Simulation summary

According to hybrid DFT (HSE06), alpha-dimagnesium tricarbide (+2% biaxial strain parallel to (001), zero out-of-plane strain) has a mean electron mass of 0.44 electron masses.
According to DFT (r2SCAN), Cu$_{2}$NiSn (P4/mmm) ([110] axis strained uniaxially by -3%) has a calculated band gap of 0.00 eV.
According to PET-OMat-S (machine-learned potential), IrMnNiV (Pmmm) has a bulk modulus of 151 GPa.
According to hybrid DFT (HSE06), AlInIr$_{2}$Mg$_{2}$Ti$_{2}$ (P-4m2) has a calculated band gap of 1.24 eV.
At the DFT (PBEsol) level, AlFe$_{2}$Zn (I4/mmm) (spins antiparallel between neighbouring (110) planes) shows a density of states within about 0.4 eV of the Fermi level of 0.853 states/eV per atom, a spin polarisation near the Fermi level of 10.85 %, a largest spin moment on one atom of 2.035 μB and an energy relative to the ferromagnetic start of 94.54 meV per Fe atom.
At the PET-OMAD-S (machine-learned potential) level, MgPb3Se4 (P-43m) shows a lowest optical phonon at the zone centre (negative if imaginary) of -25.24 cm⁻¹.
According to SevenNet-0 (machine-learned potential), N$_{4}$SnY$_{2}$Zn (I-42m) has a volume of 16.4 Å³ per atom.
At the DFT (LDA) level, KN$_{2}$V (Fd-3m) shows a mean electron mass of 0.19 electron masses.
According to PET-MAD-S 1.6 (machine-learned potential), AsBa$_{2}$F$_{2}$Mg$_{2}$Sb (P4mm) has a volume of 24.5 Å³ per atom.
According to PBEsol+SOC, Co$_{2}$Ge$_{3}$SiZr$_{5}$ (P3m1) has a density of states within about 0.4 eV of the Fermi level of 0.718 states/eV per atom, a largest spin moment on one atom of 0.822 μB and a largest orbital moment on one atom, in size of 0.045 μB.
According to DFT (r2SCAN), HfMo$_{6}$P$_{4}$ (P-6m2) (external pressure of 6 GPa) has a lattice constant a of 7.533 Å, a lattice constant c of 3.221 Å, a density of 9.210 g/cm³, a mean distance to the nearest neighbour of 2.472 Å, a shortest distance from Mo to its first shell of neighbours of 2.409 Å and a longest distance from Mo to its first shell of neighbours of 2.876 Å.
At the DFT (PBEsol) level, CoNiSi (P4/nmm) (using the RuCoSi cell parameters) shows a mean distance to the nearest neighbour of 2.283 Å and a mean distance from the Ni site to its 9 nearest neighbours of 2.588 Å.